First-principles data

crystal; symmetry; method; theoretical E_gap [eV]
SnMoS4; Pm; HSE06+D3(BJ); 0.00